Y2Ru3Pt [R-3m]
functional: DFT-r2SCAN
reflectance (λ = 450 nm): 61 %
reflectance (λ = 550 nm): 69 %
reflectance (λ = 633 nm): 69 %
reflectance (λ = 650 nm): 70 %